{"compound": "Se diffusion in bulk Rh", "method": "GGA-PBEsol", "remark": "the same calculation in r2SCAN missed its lab check", "energy of Se in the substitutional position above its ground-state configuration there [eV]": 0.00, "energy of substitutional Se paired with an Rh-site vacancy, relative to the lowest-energy Se state there [eV]": 1.47}